PBE0-D3(BJ) gives gaseous [LaH3]2 a shortest centre–ligand La–H bond length of 2.120 Å, a longest lanthanum-hydrogen distance from centre to ligand of 2.254 Å, an IAO net atomic charge on the central lanthanum atom of 0.83 e, a QTAIM charge on the central La of 1.82 e and an interatomic distance between the two central atoms of 2.935 Å.